Computed values

At the DFT-PBEsol level, the Zn2NCl(010) surface [Pna21] (t_film = 3.6 Å) shows a surface energy of 0.80 J/m2. According to PET-OMat-S (machine-learned potential), the ordered Hf0.5Ti0.5O2(100) surface [I-4m2] (t_film = 5.9 Å) has a surface energy of 0.76 J/m2.